Simulation summary

## TiV$_2$MoO$_6$ (No. 146)
r2SCAN+rVV10 results
remark: doubtful
max. atomic spin moment m$_s$: 1.723 Bohr magnetons

## PbOsF$_6$ (No. 148)
HSE06 results
max. atomic spin moment m$_s$: 1.692 Bohr magnetons

## TiNiIrSn (No. 119)
r2SCAN+rVV10 results
max. atomic spin moment m$_s$: 0.612 Bohr magnetons

## MnCd3Se4 (P-42m)
HLE17 results
max. atomic spin moment m$_s$: 4.464 Bohr magnetons

## LiCo$_2$GaS$_4$ (No. 121)
SCAN+rVV10 results
max. atomic spin moment m$_s$: 2.409 Bohr magnetons

## Eu$_2$FeH$_6$ (No. 225), biaxially strained by +0.5% in the (001) plane
PBEsol results
max. atomic spin moment m$_s$: 6.555 Bohr magnetons
energy relative to the unstrained structure: 0.142 meV/atom
average in-plane stress (tensile positive): 0.763 GPa

## CdMn$_2$SnO$_6$ (No. 146), using the ZnMn$_2$SnO$_6$ cell parameters
r2SCAN results
max. atomic spin moment m$_s$: 3.986 Bohr magnetons

## GdSiO (No. 12)
PBEsol results
max. atomic spin moment m$_s$: 6.800 Bohr magnetons